Q: What does r2SCAN give for full-Heusler Rh2MnSb (Fm-3m)?
A: The imaginary part of the interband dielectric function at 3 eV is 15 and the imaginary part of the interband dielectric function at 5 eV is 8.7.

Task: estimate the r2SCAN result for AcAg4Cd2 (I4/mmm).
Answer: imaginary part of the interband dielectric function at 3 eV 11 and imaginary part of the interband dielectric function at 5 eV 3.9

Task: estimate the r2SCAN result for ordered Ti2Sn0.5Si0.5C (P-6m2).
Answer: imaginary part of the interband dielectric function at 3 eV 15 and imaginary part of the interband dielectric function at 5 eV 12

Q: What does r²SCAN+rVV10 give for Sr2InBiAs (P21/m)?
A: The imaginary part of the interband dielectric function at 0.5 eV is 29, the imaginary part of the interband dielectric function at 0.75 eV is 15, the imaginary part of the interband dielectric function at 1 eV is 12, the imaginary part of the interband dielectric function at 1.25 eV is 9.4, the imaginary part of the interband dielectric function at 1.5 eV is 8.0 and the imaginary part of the interband dielectric function at 2 eV is 7.4.